Computed values

Compound; Symmetry; Case; Method; Remark; Result
Cr4ZrSe8; P-3m1; +2.25% biaxial strain in the (0001) plane, other dimensions held; PBEsol; -; theoretical energy gap 0.00 eV
Y6IrO12; R-3; +4.5% uniaxial strain along [0001]; r²SCAN; -; mean transverse normal strain -1.153 %
MnCoPdAu6; Cm; -; LDA; doubtful: it includes the strain energy of another functional's geometry; formation energy per atom 0.12 eV/atom
Nb2Co4Al3; P-3m1; -; r2SCAN+rVV10; -; "density of electronic states g(E) within roughly 0.2 eV on either side of the Fermi level 0.429 states/eV per atom; DOS spin polarization near EF 27.42 %; largest single-site spin moment (m_max) 1.466 μ_B"
Ta4NbGa3; I4/mmm; -; LDA; -; formation energy per atom -0.15 eV/atom
Be2Mg3Se2Te3; R3m; -; SCAN; doubtful: it includes the strain energy of another functional's geometry; formation energy per atom -0.82 eV/atom
FePtSe4; P2_1/c; keeping the FeNiSe4 lattice; PBEsol; -; "density of electronic states g(E) within roughly 0.4 eV on either side of the Fermi level 0.653 states/eV per atom; shear modulus (VRH average) 79.80 GPa; Hill-averaged Young's modulus 209.6 GPa; Hill-averaged Poisson ratio 0.313; longitudinal wave speed cL in a polycrystal 5.469 km s⁻¹; polycrystalline shear wave velocity 2.852 km s⁻¹"
Mg2Pt4B; Cmmm; -2% biaxial strain parallel to (001); r2SCAN+SOC; -; theoretical energy gap 0.00 eV